DFT results

At the r²SCAN level, a Ga atom (bonded to 4 O; 3.47 Å from the defect) at an O vacancy (charge +2; the missing O was bonded to 2 Ga; nearest metals Ga at 2.4 Å, Ga at 2.7 Å, Ga at 3.0 Å, Ga at 3.3 Å and Ga at 3.5 Å) in amorphous-phase Ga2O3 (remark: not checked against measurements; a learned potential made the glass; without the cell's charged background, about 0.2 eV higher per unit of positive charge; with the core hole its sign may differ) shows an initial-state Ga 1s binding energy relative to the average for gallium in the defect-free film of -0.26 eV and an initial-state Ga 1s core-level shift (CLS) from the same atom's binding energy in the pristine structure of 0.10 eV.

At the r²SCAN+rVV10//rev-vdW-DF2 level, CH3CC* dissociation into CH2CC* and H* on the Si-terminated C49-TiSi2(021) surface (a < c < b) (remark: the same calculation in rev-vdW-DF2 missed its lab check) shows a barrier height from the adsorbed reactant to the transition state of 1.15 eV.

According to r²SCAN, orthorhombic PtLu (Pnma) (structure optimized with r2SCAN, axes chosen so that a > c > b) has an average Fermi velocity of 5.59 ×10⁵ m/s.

According to optB88-vdW//rev-vdW-DF2, *BH3 → *BH2 + *H over Ru(10-15) (remark: the same calculation in rev-vdW-DF2 missed its lab check) has a barrier height from the adsorbed reactant to the transition state of 0.06 eV and a TS energy vs. gas-phase reactant of -2.57 eV.

According to LDA, Ca- and Mo-codoped o-HfO2 (Pca2₁), Ca at 6.25% and Mo at 6.25% of the cation sublattice (no applied stress, one quasirandom Hf28Ca2Mo2O64 supercell, lowest-energy route found for polarity inversion of 32 f.u., path unconstrained) (remark: not checked against measurements; the saddle is unconfirmed) has a polarisation switching barrier of 32.6 meV per formula unit.

According to r²SCAN ΔSCF on r²SCAN+rVV10 geometries, a Cl atom (bonded to Mo, and to Al and 2 Ru of the surface) of intact adsorbed MoO2Cl2 on bare RuAl(110) (coverage 1.00 per nm²) (remark: its lab check passed, but had no case like this; partly dissociated, with a bond stretched by over 18%; at best metastable, as a reacted form is lower) has a binding energy of the Cl 2p3/2 photoemission line (zero at the Fermi level, calibrated using one measured line) of 199.20 eV.

According to PBEsol ΔSCF on r²SCAN+rVV10 geometries, an O atom (bonded to H and C; donating an H bond to O) of intact adsorbed HCOOH on HfO2 (amorphous, 6.7 surface OH per nm²) (coverage 0.84 × 10¹⁴ cm⁻²) (remark: its lab check passed, but had no case like this; one small patch, and a learned potential made the glass; at best metastable, as a reacted form is lower) has an O 1s binding energy (referenced to the vacuum level of the adsorbate-free surface, calibrated to one measured line) of 538.23 eV and an O 1s BE shift from the substrate signal of 3.72 eV.

According to LDA on r²SCAN geometries, glide on (0001) with slip vector 1/3[2-1-10] in hexagonal Sc (scandium) (P63/mmc) (remark: not checked against measurements) has an unstable stacking fault energy γ_usf with relaxation only normal to the slip plane of 438 mJ/m².

At the rev-vdW-DF2//r²SCAN+rVV10 level, the reaction Al* + 3 F* + 3 HBr(g) → Al vacancy + AlBr3(g) + 3 HF(g) at a top Al atom (originally bonded to 3 F and 3 O) on fluorinated α-Al2O3(0001), with 10.2 F per nm² (in a rebuilt form of the surface, 1.37 nm² cell) (remark: r2SCAN+rVV10 missed its lab check on which materials etch; the starting site has a lower form; the surface has many rebuilt forms, and lower ones may exist) shows a ΔE_rxn per atom removed (overall reaction) of 4.76 eV.

At the r²SCAN + transition-state theory with r²SCAN vibrations level, Al2Sc (Fd-3m) (0.2 at.% excess Sc) (remark: this method missed its lab check on diffusion in compounds; a lower path may exist) shows an Arrhenius activation energy of the mass-transport diffusion coefficient of complete formula units (not a tracer coefficient) at 300 °C of 1.73 eV, a common logarithm of the net-transport formula-unit diffusivity (not a tracer diffusivity) in cm²/s at 100 °C of -27.5, a common logarithm of the net-transport formula-unit diffusivity (not a tracer diffusivity) in cm²/s at 300 °C of -19.3, a common logarithm of the net-transport formula-unit diffusivity (not a tracer diffusivity) in cm²/s at 400 °C of -17.1, an Arrhenius prefactor of the formula-unit diffusivity for net mass transport, non-tracer of 8e-05 cm²/s and a ΔV* for diffusion of whole formula units (net transport, not tracer) of 0.58 atomic volumes.

At the PBEsol ΔSCF on r²SCAN geometries level, a germanium–fluorine defect pair (Ge(Zr)–F(i)) in baddeleyite (zirconium(IV) oxide) (charge -1, on the O site with 3 Zr at 2.05 to 2.16 Å, atom: O with 1 Ge at 1.83 Å and 3 Zr at 2.26 to 2.44 Å, 1.8 Å from the defect) (remark: such values missed their lab check) shows an O 1s core-level shift relative to the same site in the perfect crystal of 0.50 eV and an O 1s core-level binding energy shift relative to the average over O sites in the perfect crystal of 0.73 eV.

According to r²SCAN, an isolated 4.95 nm thick (111) slab of cubic Cu (copper) (Fm-3m) (24 monolayers) has a relaxed interlayer spacing d_1,2 (layers numbered from the top) of 2.046 angstrom, a relaxed interlayer spacing d_2,3 (layers numbered from the top) of 2.059 angstrom and a relaxed interlayer spacing d_3,4 (layers numbered from the top) of 2.059 angstrom.